Simulation summary

formula & symmetry & method & remark & E$_{mix}$ (ref. LiF and LiH, both Fm$\bar{3}$m) [meV per atom] \\
\hline
Li$_{6}$H$_{5}$F & C2/m & HSEsol & doubtful: it includes the strain energy of another functional's geometry & 13.67 \\